r²SCAN gives Cr5MnSi2 [P-4m2] a chromium 3d density of states at the Fermi energy per eV per chromium atom of 0.74, a manganese 3d density of states at the Fermi energy per eV per manganese atom of 0.82 and a silicon 3p density of states at the Fermi energy per eV per silicon atom of 0.11.